Simulation summary

According to rVV10, ZrSSe [P2_1/m] (+0.75% biaxial strain in the (100) plane) (remark: without LO-TO splitting) has a highest zone-center phonon of 297 cm⁻¹.
At the rVV10 level, Zr4SSe7 [P3m1] shows a volume of 26 Å³ per atom.
According to HSE06, MnLa3Sb [P4mm] has a lowest optical phonon at the zone centre (negative if imaginary) of -131.5 cm⁻¹.
At the HSE06 level, Mo2TiTa [C2/m] shows a density of states within about 0.2 eV of the Fermi level of 0.838 states/eV per atom and a mean Fermi velocity of 5.360 10⁵ m/s.
According to PET-OMAD-S (machine-learned potential), Sr3CaSb4N4 [Cm] has a volume of 23 Å³ per atom.
According to GGA-PBEsol, Bi3AuCu2Mg6 [Immm] has a formation energy of -0.1 eV per atom.
At the r²SCAN level, Al2InN3 [P-3m1] (+1.6% uniaxial strain along [11-20], other dimensions held) shows an energy relative to the unstrained cell of 3.447 meV/atom and a uniaxial stress, positive in tension of 7.345 GPa.
At the PET-OMat-S (machine-learned potential) level, AlIn3Se4 [Pm-3m] (remark: without LO-TO splitting) shows a highest zone-center phonon of 136 cm⁻¹.
According to GGA-PBEsol, CuInBi [P63mc] has a bulk modulus of 63 GPa.
At the HSE06 level, Bi3AuPt [P2_1/m] shows a theoretical band gap of 0.0 eV.
At the HSE06 level, CuHg2GaTe4 [I-42m] shows a theoretical band gap of 0.6 eV.
At the HSE06 level, CsNaZnS2 [C2/c] shows an electron effective mass of 0.27 electron masses.